Simulation summary

compound & symmetry & case & method & remark & result \\
\hline
Cs₃Cl₂Br & Immm & under uniaxial strain of -2.4% in the [100] direction & PBE & - & E_strain 1.174 meV/atom; σ_uniaxial (tensile > 0) -0.287 GPa \\
Ba₂OS & R-3m & +1% biaxial strain parallel to (0001) & PBEsol & - & E_strain 1.355 meV/atom; average of the two in-plane principal stresses (tension taken as positive) 0.934 GPa \\
Li₄CaCdGe₂ & R-3m & -2% biaxial strain parallel to (0001) & SevenNet-0 (machine-learned potential) & - & E_strain 3.178 meV/atom; average of the two in-plane principal stresses (tension taken as positive) -1.391 GPa \\
Sn₂GeTe₃ & P-3m1 & biaxially strained by +2% in the (11-20) plane, cell otherwise fixed & PBEsol & doubtful & E_strain 7.888 meV/atom \\
Sc₂Ge₂Te₅ & P-3m1 & +2.4% biaxial strain parallel to (0001) & LDA & - & E_strain 8.861 meV/atom; average of the two in-plane principal stresses (tension taken as positive) 2.110 GPa \\
Cs4InVP4 & I222 & +6.75% shear strain between [010] and [100] & PBE & - & E_strain 7.305 meV/atom; σ_shear 0.961 GPa \\
ordered Cd₀.₂₅Zn₀.₇₅S & P3m1 & +2.4% strain along [0001], no Poisson relaxation & Stillinger-Weber (force field) & - & E_strain 4.088 meV/atom; σ_uniaxial (tensile > 0) 2.441 GPa \\
Nb7MoN8 & Pmm2 & +0.8% biaxial strain in the (010) plane & MACE-MPA-0 (machine-learned potential) & - & E_strain 1.958 meV/atom; average of the two in-plane principal stresses (tension taken as positive) 3.599 GPa \\
Ta₃VO₁₀ & Pm & under uniaxial strain of +2% in the [100] direction & r2SCAN & - & E_strain 3.395 meV/atom; σ_uniaxial (tensile > 0) 4.034 GPa \\
WSSe & - & 2D form, in-plane εxx = εyy = -1.2% & r2SCAN & - & E_strain 4.999 meV/atom; average in-plane stress σ2D (+ tensile, − compressive) -2.173 N/m \\
Pb₃STe₂ & I4/mmm & under uniaxial strain of -1.2% in the [001] direction & PET-MAD-S 1.6 (machine-learned potential) & - & E_strain 1.676 meV/atom; σ_uniaxial (tensile > 0) -1.391 GPa \\
Nb3WS4Se4 & - & sheet, +2% uniaxial strain in its plane, at right angles to a shortest lattice vector & PET-OMat-S (machine-learned potential) & - & E_strain 2.764 meV/atom; σ2D (uniaxial, tensile positive) 1.384 N/m \\